{"compound": "GeAsSe", "space_group": "Pnna", "system": "interstitial Si", "method": "r2SCAN+rVV10", "Bader charge on Si for defect charge state q = -1 [e]": 1.11, "Bader charge on Si for defect charge state q = -2 [e]": 1.23}
{"compound": "tetragonal ordered In0.5Al0.5P", "space_group": "P-4m2", "system": "Si interstitial", "method": "r2SCAN", "remark": "the guest may have taken a host atom's site", "Bader charge on Si for defect charge state q = +4 [e]": 2.02}